Calculated properties

Compound  Symmetry  Case  Method  Remark  Result
Mo3VS6Se2  P-6m2  -  r2SCAN meta-GGA  -  calculated ε(lowest unoccupied) − ε(highest occupied) 0.167 eV
SrRu2GeAs  I4mm  copper replacing ruthenium (Cu_{Ru}), 1 in 10  HSE06 hybrid DFT  -  substitution energy E_sub 0.9 eV
InGa3Se4  Cm  nanosheet, 1 layer  r2SCAN+D3(BJ)  doubtful  conduction band minimum below the vacuum level 3.9 eV
CuGa2Te4  P-42m  -  DFT (PBEsol)  -  electronic DOS in a window of about ±0.4 eV centered on the Fermi energy 0.436 states/eV per atom
FeRh2In  Fm-3m  copper replacing rhodium (Cu_{Rh}), 1 in 16  r2SCAN+rVV10  -  electronic DOS in a window of about ±0.4 eV centered on the Fermi energy 0.726 states/eV per atom; degree of spin polarisation around EF -51.37 %; total spin magnetic moment of the cell 36.7 Bohr magnetons; maximum atom-resolved spin moment 3.512 Bohr magnetons
Pd5SnTe2  I4/mmm  nanosheet, 1 layer  rVV10  -  cleaving energy 0.6 J/m2
Sc5Ru4Rh  P4/mmm  -  PET-MAD-S 1.6 (machine-learned potential)  without LO-TO splitting  highest phonon wavenumber at q = 0 (without LO–TO splitting) 297 1/cm
K2HfPoO6  Fm-3m  neutral potassium-site vacancy (V_{K}), 30-atom cell  SCAN+rVV10  -  calculated widest gap in the density of states around EF 2.700 eV; calculated ε(lowest unoccupied) − ε(highest occupied) 0.000 eV